compound & space group & case & functional & lowest optical phonon at the zone centre (negative if imaginary) [cm⁻¹] \\
\hline
B7P2As3Sb2 & R3m & +3.6% biaxial strain in the (11-20) plane, other dimensions held & GGA-PBEsol & 61.91 \\
W$_{3}$TiSe$_{4}$Te$_{4}$ & Pmm2 & - & r²SCAN+rVV10 & 20.56 \\
VTi$_{2}$SiC$_{4}$ & P3m1 & with the lattice vectors of TaTi$_{2}$SiC$_{4}$ & MACE-MPA-0 (machine-learned potential) & 95.75 \\
BaPdPO$_{6}$ & P312 & - & r²SCAN & 93.77 \\
Cd$_{3}$Hg$_{2}$Zn$_{3}$S$_{8}$ & P3m1 & at 4.5 GPa & HSE & 15.84 \\
ordered Ga$_{0.875}$Al$_{0.125}$S & P3m1 & uniaxial strain ε = -0.5% along [11-20] & rVV10 & 15.27 \\
SnS$_{2}$ & Fd-3m & uniaxial strain ε = -1.2% along [001] & HSE & 63.15 \\
VSe$_{2}$ & R3m & at 4 GPa & r²SCAN+D3(BJ) & 139.1 \\